When the 180° domain wall on (100) in polar orthorhombic (Pca21) HfO2 (with the tetragonal pattern reversed and the polar layers in register, strained across the polar axis by 0% along a and -1.5% along b) is calculated with r2SCAN+rVV10, the Hf mean bond length (domain interior) is 2.137 Å, the d_mean(Hf) at the domain wall is 2.147 Å and the avg. Hf bond length, DW migration TS is 2.138 Å.